r²SCAN predicts that SrNbO2N (space group Ima2) has an effective mass of electrons along the crystallographic a axis of 0.18 m0, an electron m* (∥ b) of 0.35 m0 and an electron effective mass m_e* along the c direction of 9.6 m0.